Simulation summary

Formula & Symmetry & System & Functional & Ionization potential [eV] \\
\hline
(11-20) Ga$_3$P$_2$Sb surface & No. 156 & 8.0 Å thick film & vdW-DF-C09 & 4.86 \\
BiSbSe$_2$Te & No. 160 & sheet, 1 monolayer & revPBE+D3(BJ) & 5.43 \\
(100) In$_3$P$_2$As surface & No. 44 & 8.3 Å thick film & HSE06@PBE & 5.47 \\
HgSe & - & (110) film, about 9 Å thick & DFT (PBEsol) & 5.27 \\